compound, space group, case, functional, remark, result
ordered AlP₀.₆Sb₀.₄, #44, -, DFT-PBEsol, without LO-TO splitting, highest phonon wavenumber at q = 0 (without LO–TO splitting) 425 1/cm
Nb₈Ni(100) slab, #139, 14.3 Å thin film, DFT-HSE06, -, electronic DOS in a window of about ±0.2 eV centered on the Fermi energy 0.815 states/eV per atom
YNbSn, #129, "neutral antisite niobium on the yttrium sublattice, simulation box of 24 atoms", DFT-HSE06, -, electronic DOS in a window of about ±0.4 eV centered on the Fermi energy 0.588 states/eV per atom
SrRh2As2, I4/mmm, "(100) surface, 8.1 Å film", r2SCAN+SOC, -, electronic DOS in a window of about ±0.2 eV centered on the Fermi energy 0.335 states/eV per atom
Ti2FePtSb2, I-42d, "(110) surface, 8.5 Å film", HISS, doubtful: it includes the strain energy of another functional's geometry, surface formation energy 1.7 J/m^2
ordered Sn₀.₅Ge₃.₅C, #119, "neutral germanium vacancy (site 2 of 4), 50-site supercell, all Δμ = 0 relative to the elemental phases", PET-OMAD-S (machine-learned potential), -, energy of formation 0.2 eV
Mg₂HgZnTe₄, #115, "gallium at the zinc position, 1 out of 4", BLYP, doubtful, calculated largest eigenvalue gap in the neighborhood of the Fermi level 0.733 eV
TaWMoSi₆, #107, "neutral silicon vacancy (next to 1 Mo, 5 Si and 4 W), 36-site supercell, all Δμ = 0 relative to the elemental phases", PET-OMAD-S (machine-learned potential), -, energy of formation 2.7 eV
Ta₃RhCo₈, #10, "scandium at the tantalum position (next to 12 Co), 1 out of 6", DFT-r2SCAN, -, a-axis lattice constant 5.152 Å; b-axis length 3.640 Å; lattice parameter c 8.130 Å; mean dopant–neighbour distance over the 12 closest atoms 2.588 Å; ΔV_atom/V_atom 0.509 %
Li₂CaHfF₈, #82, "chlorine at the fluorine position (next to 1 Hf and 1 Li), 1 out of 32", DFT-r2SCAN, doubtful: the cell isn't fully relaxed, calculated largest eigenvalue gap in the neighborhood of the Fermi level 6.201 eV; calculated HOMO-LUMO energy gap ΔEHL 6.201 eV
Lu₆RuO₁₂, #148, "neutral lithium interstitial, 38-site supercell, all Δμ = 0 relative to the elemental phases", AM05, doubtful: it includes the strain energy of another functional's geometry, energy of formation -2.3 eV
stannite Cu₂ZnGeS₄, #121, "tin at the sulfur position, 1 out of 16", DFT-PBEsol, -, energy of substitution 2.4 eV
SbP, P-1, "sheet, 2 layers", DFT-r2SCAN, -, electronic DOS in a window of about ±0.2 eV centered on the Fermi energy 0.130 states/eV per atom
SrN₆, #70, -, DFT-HSE06, -, calculated largest eigenvalue gap in the neighborhood of the Fermi level 5.003 eV; calculated HOMO-LUMO energy gap ΔEHL 5.003 eV
CdHgZn₈S₂Te₈, #8, -, Stillinger-Weber (force field), -, Hill-averaged shear modulus GH 22.32 GPa; E_VRH 59.55 GPa; highest Γ-point phonon frequency of the simulation cell 392.7 1/cm; enthalpy of mixing ΔH_mix from the R3m end members HgZn₄STe₄ and CdZn₄STe₄ -0.076 meV atom⁻¹; polycrystalline Poisson's ratio ν (Hill average) 0.334; vL (polycrystal) 3.920 km s⁻¹
fcc Pt(311) slab, -, 9.5 Å thin film, TM, -, electronic DOS in a window of about ±0.2 eV centered on the Fermi energy 1.765 states/eV per atom
Nb₈CuRh₇, #69, near pair, r2SCAN+D3(BJ), -, electronic DOS in a window of about ±0.4 eV centered on the Fermi energy 0.801 states/eV per atom; pair interaction energy (negative = attractive) 0.058 eV
PtNiGe₂, #11, "gold at the platinum position, doped with 25% gold", MS-PBEl, -, electronic DOS in a window of about ±0.4 eV centered on the Fermi energy 0.361 states/eV per atom
CuH₃NCl, #199, "neutral nitrogen vacancy, simulation box of 48 atoms", mBEEF, -, total spin moment per cell 1 Bohr magnetons; largest on-site spin moment 0.177 Bohr magnetons
TiSe₂, -, "(001)-oriented film, ~8 Å thick, outermost Se replaced by S", DFT-HSE06, -, E_vac − E_VBM 5.9 eV
Mg₂C₃, #12, -, RS-DDH, -, calculated largest eigenvalue gap in the neighborhood of the Fermi level 2.478 eV; calculated HOMO-LUMO energy gap ΔEHL 2.478 eV
In₂SiS₂Se, #2, "ultrathin sheet, layer count 2", SCAN, -, E_vac − E_VBM 4.9 eV
Pb₆Sn₂Se₇Te, #6, -, DFT-PBEsol, -, calculated HOMO-LUMO energy gap ΔEHL 0.090 eV; calculated largest eigenvalue gap in the neighborhood of the Fermi level 0.331 eV
CsCaHF2, P4/mmm, -, DFT-PBEsol, -, calculated largest eigenvalue gap in the neighborhood of the Fermi level 4.204 eV; calculated HOMO-LUMO energy gap ΔEHL 4.204 eV